When Ga1 N1 (P63mc) is measured, the band gap is 3.42 eV (direct). At the WC level, Ga1 N1 shows a calculated band-gap energy of 1.87 eV.
At the PBEsol+D3(BJ) level, trigonal Bi2 Ca3 in No. 164 shows a highest zone-center phonon frequency of the computed cell of 184.2 cm-1.